{"formula": "ditantalum nitride", "sg": "P-31m", "case": "one He atom captured by the Ta monovacancy", "xc": "r2SCAN meta-GGA", "remark": "not checked against measurements", "log10 of the vacancies per host atom needed to trap half of the He (100 °C)": -50.4, "log10 of the vacancies per host atom needed to trap half of the He (400 °C)": -28.0, "log10 of the vacancies per host atom needed to trap half of the He (800 °C)": -17.5}